Simulation summary

When C on N's site next to a vacancy of B in h-BN (P63/mmc) (at the measured lattice, charge -1, spin 1/2, about C1 symmetry, nucleus: B with 3 N at 1.46 to 1.59 Å, 3.06 Å from the atom with the most spin) is calculated with r2SCAN on HSE06 geometries (remark: a lower, rearranged state exists; in a test radical the isotropic part was over 25% off the all-electron value), the isotropic component of the boron-11 hyperfine interaction is -0.35 MHz and the ¹¹B anisotropic hyperfine constant b (A∥ = a + 2b) is -0.89 MHz.